Simulation summary

Crystal & Space group & System & experiment & Functional & Remark & Mean electron effective mass [m_e] \\
\hline
InSnCrCl6 & P3 & - & - & N12 & - & 2.02 \\
HgCN2 & P21/c & - & - & rev-vdW-DF2 & - & 1.07 \\
C10H8I2F2N2Pt & P-1 & pressurized to 0.5 GPa & - & HSE06+D3(BJ) & doubtful & 2.22 \\
GaS & R-3m & (10-10) biaxial strain, ε = -2% & - & rev-vdW-DF2 & doubtful & 0.34 \\
C7H4NiO2S7 & C2/c & pressurized to 1 GPa & - & vdW-DF-cx & - & 2.72 \\
Ba2SrCl6 & P-62m & - & - & r²SCAN+D3(BJ) & - & 0.58 \\
NaAs3O4I2 & Amm2 & pressurized to 4 GPa & - & hybrid DFT (HSE06) & - & 0.33 \\
ZrGeO4 & Cmmm & - & - & DFT (r2SCAN) & - & 0.40 \\
Rb4CdAs2 & R-3m & same cell size and shape as K4CdAs2 & - & DFT (r2SCAN) & - & 0.27 \\
PF4 & P1 & same cell size and shape as AsF4 & - & rev-vdW-DF2 & - & 1.93 \\
HgMg2Zn2STe4 & P1 & - & - & DFT-PBEsol & - & 0.10 \\
Cu2CdGeSeS3 & P1 & - & - & DFT-PBEsol & doubtful: the gap is so narrow that the bands may be inverted & 0.06 \\
AlBiSiS & P3m1 & - & - & mBEEF & - & 0.23 \\
ordered YSc0.5Al0.5N2 & Pmm2 & - & - & DFT-PBEsol & doubtful: the gap is so narrow that the bands may be inverted & 0.25 \\
HfSi5N8 & F-43m & - & - & LDA (VWN) & - & 0.50 \\
Li4MgP2 & R-3m & - & - & DFT (r2SCAN) & - & 0.23 \\
C34H44 & P-1 & pressurized to 0.5 GPa & - & HSE06+D3 & doubtful & 3.80 \\
C5H10N2Se2 & C2/c & - & - & DFT (LDA) & - & 2.59 \\
C15H15N3O2 & P-1 & at 4 GPa & - & HSE06+D3(BJ) & - & 1.78 \\
Mg6Te5Se & C2/m & - & - & vdW-DF2 & doubtful & 0.21 \\
Ta3V3N10 & Amm2 & (001) biaxial strain, ε = +1% & - & TM & doubtful & 0.68 \\
rutile SnO2 & P42/mnm & -1.5% biaxial strain in the (100) plane & unstrained SnO2 (P42/mnm): electron mass 0.3 m_e (density-of-states) & DFT-PBEsol & - & 0.20 \\
Li8WSe3O16 & P2 & - & - & mBJ & - & 2.55 \\
ordered YAgSe0.75S0.25Te & Pm & - & - & r²SCAN+SOC & doubtful & 0.63 \\
C5FeTe5 & C2/c & - & - & hybrid DFT (HSE06) & - & 1.86 \\
BaGa2Se4 & Cccm & under biaxial strain of +2.25% in the (010) plane, other dimensions fixed & - & DFT (LDA) & - & 0.41 \\
RbHgCO3F & P-6m2 & same cell size and shape as RbCdCO3F & - & r²SCAN+D3(BJ) & - & 0.30 \\
C8H9NOS & P-1 & pressurized to 3 GPa & - & DFT (LDA) & doubtful & 2.78 \\
GeFBr & P21/m & - & - & DFT (LDA) & - & 0.31 \\
CsAu & Pm-3m & - & - & rSCAN & - & 0.26 \\
Pb2MnZnO2SeS & P3m1 & - & - & DFT (r2SCAN) & - & 0.35 \\
ZnSiSbAs & I212121 & - & - & DFT-PBEsol & - & 0.05 \\